[DFT (r2SCAN)] amorphous In2O3, O atom (bonded to 3 In; 2.73 Å from the defect) at interstitial H (charge -1; as H on metal; nearest metals In at 1.8 Å, In at 2.0 Å, In at 3.1 Å, In at 3.4 Å and In at 3.4 Å) (remark: such values missed their lab check; a learned potential made the glass; usually not the lowest form at this charge; includes a lasting rearrangement of the glass): C_Q(¹⁷O) = 6.04 MHz, quadrupole asymmetry parameter η = 0.52
[DFT (r2SCAN)] H at an interstitial site in low-density amorphous InGaZnO4, ρ = 5.24 g cm⁻³, 168-atom sample no. 2 (remark: a learned potential made the glass; not checked against measurements; the RPA puts such levels lower in energy): +1/-1 charge-state transition level measured downward from the CBM (each charge at its preferred site, non-hydride configurations excluded at -1) = -0.88 eV
[HISS] wurtzite gallium mononitride, palladium on the gallium site (Pd_Ga), net spin 2 μB at charge -1 and 1 μB at charge -2 (remark: such barriers missed their lab check, and real ones can be far lower): classical electron-capture energy barrier from the crossing of the configuration-coordinate curves, initial charge -1 = 0.01 eV, electron capture barrier from Marcus theory (initial charge state -1) = 0.01 eV
[ωB97M-V//r2SCAN+rVV10] hydroxylated m-HfO2(-111) with 2.3 terminal and 2.3 bridging OH groups per nm², reaction O-H* + MoO2Cl2 → O-MoO2Cl* + HCl (first ligand exchange), 1.31 nm² cell (remark: r2SCAN+rVV10 missed its lab check on barriers; the saddle covers only part of the step): energy barrier measured from the adsorbed state = 0.75 eV, E_TS relative to separated reactants = -1.59 eV, E_b,rev from an intermediate state = 0.69 eV, energetic span δE, max(E_j − E_i) with state j after state i, desorption included = 0.94 eV
[r2SCAN+rVV10] fluorosilicate glass (SiOF) with 7% F (modelled as Si36F8O68), reaction Si-F + HF → Si-F + HF of one molecule with one Si-F bond, at one 1.58 Å bond picked for a low transition state, with the attacked Si bonded to F at 1.58, O at 1.60, O at 1.61 and O at 1.61 Å, and the leaving F to Si at 1.58 Å, the 1st of 2 such (remark: the glass is a bond-switching model; an exchange, so it measures only a rearrangement of the glass): ZPE correction to the reaction energy (relative to the free gas and the empty glass, by-product removed to the gas phase) = 0.00 eV
[hybrid DFT (HSE06)] beta-gallia in #12, platinum hopping between interstitial positions, path: the lowest for long-range travel along one line, charge +2 (remark: not checked against measurements): migration energy ΔE_m = 1.41 eV
[RPBE//rev-vdW-DF2] reaction CpH* → (Cp)* + H* on Sc/Si-terminated ScSi(010) (axes c < a < b) (remark: not checked against measurements): reaction energy with each species adsorbed separately = -1.17 eV
[r2SCAN-D4//PBE0-D3(BJ)] gas-phase reaction AsMe2I → AsMe2 + I: bond dissociation energy at 298 K (as an enthalpy) = 217.9 kJ mol⁻¹